DFT results

Q: What does LDA give for SrZn2In in F-43m (lattice fixed to that of SrMg2In) (remark: doubtful)?
A: The mean Fermi speed is 8.431 10⁵ m/s.

Q: What does HSE06+D3(BJ) give for InHBrI in R3m (remark: doubtful: it relaxed to a cell whose proportions differ from the given one's by over 8%)?
A: The volume is 22 Å^3/atom.

Q: What does BEEF-vdW give for ZrS2 in P6_3mc ((0001) plane strained biaxially by -1.5%)?
A: The volume is 24 Å^3/atom.

Q: What does PBEsol give for SrCaSnO4 in Pmc21?
A: The mean high-frequency relative permittivity is 4.034 and the static refractive index n(0) averaged over directions is 2.009.